Q: What does BEEF-vdW give for In3Ga2As3Sb2(010) (space group Imm2) (8.7 Å slab) (remark: doubtful: it includes the strain energy of another functional's geometry)?
A: The surface energy is 0.43 J/m^2.

Task: estimate the DFT-LDA result for O replacing N (4-fold site) in Li3H3N2 (space group Pm) (substituted fraction x = 1/8) (remark: doubtful: it includes the strain energy of another functional's geometry).
Answer: ΔE_sub -0.50 eV

Task: estimate the r2SCAN+rVV10 result for a neutral W vacancy in WCl4 (space group C2/m) (40-atom cell, Cl-rich).
Answer: defect formation enthalpy ΔHf -1.17 eV

Task: estimate the DFT-LDA result for neutral W on the Mo site in Zr2WMo3 (space group R-3m) (24-atom simulation cell).
Answer: N(E) within ~0.4 eV of EF 0.609 states/eV per atom

Task: estimate the DFT (r2SCAN) result for MnCoGa (space group I4mm).
Answer: N(E) within ~0.2 eV of EF 0.177 states/eV per atom, average vF 9.340 10⁵ m/s, spin polarization near the Fermi level 91.12 % and maximum atom-resolved spin moment 3.624 μ_B

Q: What does hybrid DFT (HSE06) give for MgZr2N (space group R3m)?
A: The N(E) within ~0.2 eV of EF is 0.452 states/eV per atom and the average vF is 4.167 10⁵ m/s.

Q: What does r2SCAN+rVV10 give for Ge substituting for Sb in K3Ag3Sb2 (space group R-3m) (1 in 8)?
A: The net μ_spin per cell is 1 μ_B and the maximum atom-resolved spin moment is 0.250 μ_B.

Q: What does DFT (r2SCAN) give for a neutral Ga vacancy (site 2 of 7) in Ga7As6Sb (space group Cm) (42-atom cell, chemical potentials of the pure elements)?
A: The defect formation enthalpy ΔHf is 3.49 eV.

Task: estimate the DFT (PBEsol) result for a neutral N vacancy (site 2 of 3) in Ti3CrCN3 (space group R3m) (32-atom simulation cell).
Answer: mean radial shift ⟨Δr⟩ of the defect's first neighbours (negative if inward) 0.052 Å and maximum host-atom displacement 0.063 Å

Task: estimate the DFT-LDA result for TaCo2Ni(100) (space group I-4m2) (9.0 Å slab).
Answer: N(E) within ~0.2 eV of EF 1.298 states/eV per atom, spin polarization near the Fermi level -35.94 % and maximum atom-resolved spin moment 1.257 μ_B

Task: estimate the DFT (PBEsol) result for ZrV3Mo2Ge4 (space group Amm2).
Answer: theoretical energy band gap 0.00 eV

Task: estimate the DFT (r2SCAN) result for Fe replacing Ni in CoNi2Al4 (space group R-3m) (substituted fraction x = 1/8).
Answer: ΔE_sub 1.67 eV

Task: estimate the DFT (PBEsol) result for Nb2Pt(101) (space group I4/mcm) (10.0 Å slab) (remark: doubtful: this method may have relaxed the cell to another structure than the given one).
Answer: N(E) within ~0.2 eV of EF 1.158 states/eV per atom

Q: What does DFT-LDA give for GeTiTe3 (space group R-3) (remark: without LO-TO splitting)?
A: The ω_max(Γ) is 282 cm^-1.

Q: What does MS1 give for a neutral As vacancy in Rb2NaAsF6 (space group Fm-3m) (40-atom simulation cell)?
A: The net μ_spin per cell is 1 μ_B and the maximum atom-resolved spin moment is 0.280 μ_B.

Task: estimate the HISS result for a sheet of La2GeI2 (space group R-3m) (2 layers).
Answer: electron band mass 0.27 m_e